## potassium chromium iridium oxide (KCr₂Ir₂O₈) (C2/m)
r2SCAN results
largest single-site spin moment (m_max): 2.730 μB